DFT results

Formula & Symmetry & System & Theory & Remark & Eigenvalue of A(²⁹Si) closest to zero [MHz] & ²⁹Si A-tensor principal component of second-largest magnitude [MHz] & ²⁹Si HF tensor principal value A$_{ii}$ (largest in magnitude) [MHz] \\
\hline
Si & - & (Pt$_{\mathrm{Si}}$–In$_{\mathrm{Si}}$) defect complex, charge 0, spin 1/2, about Cs symmetry, nucleus: Si with 4 Si at 2.36 Å, 7.85 Å from the atom with the most spin, mean of 2 alike & HSE & the isotropic part lacks core polarization & -8.39 & -8.73 & -15.5 \\
3C-SiC & F-43m & Rh on Si's site, 3C polytype, charge -1, spin 1, about Cs symmetry, nucleus: Si with 4 C at 1.87 to 1.90 Å, 3.08 Å from the atom with the most spin, mean of 2 alike & HSE & the ground state is unsure; the isotropic part lacks core polarization & -2.36 & -2.70 & -3.38 \\